Computed values

- rhombohedral ordered AlAs₀.₅Sb₀.₅ (R3m): PW91 (remark: doubtful: it includes the strain energy of another functional's geometry) ΔEf -0.34 eV atom⁻¹
- cubic HfPbO₃: PBE ΔEf -2.65 eV atom⁻¹
- hexagonal AlGaIn₂O₆ (P6̄m2): SevenNet-0 (machine-learned potential) ΔEf -2.03 eV atom⁻¹
- GeSi3O8 (Immm): LDA (remark: doubtful: it includes the strain energy of another functional's geometry) ΔEf -2.84 eV atom⁻¹